DFT results

Compound & Space group & Functional & Result \\
\hline
Ge₄Re₃Te₃ & Im-3m & hybrid DFT (HSE06) & calculated least direct gap 1.14 eV \\
MnCN2 & R-3m & DFT (r2SCAN) & formation energy -0.30 eV per atom \\